Computed values

Crystal  Symmetry  Theory  Remark  Energy of formation [eV per atom]
SrHfPt2  Amm2  LDA  -  -0.73
MgInSe2I  P2/m  PBEsol  -  -0.64
AsSbSTe2  R3m  LDA  -  -0.15
SnZnO2  P4mm  PBE+D3  doubtful: it includes the strain energy of another functional's geometry  -1.15